First-principles data

Task: estimate the r²SCAN with HSE06's shift result for melt-quenched amorphous arsenic-tellurium-selenium-sulfur (27 at.% As, 36 at.% Te, 30 at.% Se and 7 at.% S) (remark: a learned potential made the glass).
Answer: optical constant n at 1550 nm 3.605

Q: What does r²SCAN with HSE06's shift give for melt-quenched amorphous indium-antimony-tellurium (5 at.% In, 20 at.% Sb and 75 at.% Te) (remark: a learned potential made the glass)?
A: The optical constant n at 1550 nm is 4.981.

Task: estimate the r²SCAN with HSE06's shift result for amorphous As11Se89 (remark: a learned potential made the glass).
Answer: optical constant n at 1550 nm 2.704

Task: estimate the r²SCAN with HSE06's shift result for melt-quenched amorphous gallium-silicon-tellurium (19 at.% Ga, 12 at.% Si and 69 at.% Te) (remark: a learned potential made the glass).
Answer: optical constant n at 1550 nm 3.528

Q: What does r²SCAN with HSE06's shift give for melt-quenched amorphous germanium-arsenic-tellurium (30 at.% Ge, 34 at.% As and 36 at.% Te) (remark: a learned potential made the glass)?
A: The optical constant n at 1550 nm is 4.390.

Q: What does r²SCAN with HSE06's shift give for amorphous Ge43Sb20Te19Se18 (remark: a learned potential made the glass)?
A: The optical constant n at 1550 nm is 4.736.

Q: What does r²SCAN with HSE06's shift give for melt-quenched amorphous germanium-arsenic-tellurium (40 at.% Ge, 21 at.% As and 39 at.% Te) (remark: a learned potential made the glass)?
A: The optical constant n at 1550 nm is 4.664.

Q: What does r²SCAN with HSE06's shift give for melt-quenched amorphous silicon-antimony-tellurium-selenium (19 at.% Si, 12 at.% Sb, 15 at.% Te and 54 at.% Se) (remark: a learned potential made the glass)?
A: The optical constant n at 1550 nm is 2.620.

Task: estimate the r²SCAN with HSE06's shift result for amorphous Ge21Sn15Se64 (remark: a learned potential made the glass).
Answer: optical constant n at 1550 nm 2.753

Q: What does r²SCAN with HSE06's shift give for amorphous Sb11Te59Se30 (remark: a learned potential made the glass)?
A: The optical constant n at 1550 nm is 4.454.

Task: estimate the r²SCAN with HSE06's shift result for melt-quenched amorphous germanium-arsenic-selenium (28 at.% Ge, 23 at.% As and 49 at.% Se) (remark: a learned potential made the glass).
Answer: optical constant n at 1550 nm 2.866

Q: What does r²SCAN with HSE06's shift give for amorphous Ge29Si22Te49 (remark: a learned potential made the glass)?
A: The optical constant n at 1550 nm is 3.961.